Computed values

Formula, Functional, Result
GaAs0.6875P0.3125/In0.3125Ga0.6875As on GaAs(001), HSE06 + SOC, CBO (In0.3125Ga0.6875As − GaAs0.6875P0.3125) -0.455 eV; VBO (GaAs0.6875P0.3125 − In0.3125Ga0.6875As) -0.217 eV; calculated band gap of GaAs0.6875P0.3125 1.550 eV; calculated band gap of In0.3125Ga0.6875As 0.878 eV
MgTe/Hg0.5625Cd0.1875Mg0.25Te heterojunction on CdTe(001), HSE06 + SOC, CBO (Hg0.5625Cd0.1875Mg0.25Te − MgTe) -1.472 eV; VBO (MgTe − Hg0.5625Cd0.1875Mg0.25Te) -0.780 eV; calculated band gap of MgTe 2.935 eV; calculated band gap of Hg0.5625Cd0.1875Mg0.25Te 0.682 eV
GaP/AlAs1−xPx (x = 0.5625) heterojunction on GaP(001), HSE06 + SOC, CBO (AlAs0.4375P0.5625 − GaP) -0.581 eV; VBO (GaP − AlAs0.4375P0.5625) 0.235 eV; calculated band gap of GaP 2.218 eV; calculated band gap of AlAs0.4375P0.5625 1.872 eV
In0.6875Ga0.3125As0.75Sb0.25/GaSb heterojunction on GaSb(001), HSE06 + SOC, CBO (GaSb − In0.6875Ga0.3125As0.75Sb0.25) 0.790 eV; VBO (In0.6875Ga0.3125As0.75Sb0.25 − GaSb) -0.299 eV; calculated band gap of In0.6875Ga0.3125As0.75Sb0.25 0.098 eV; calculated band gap of GaSb 0.589 eV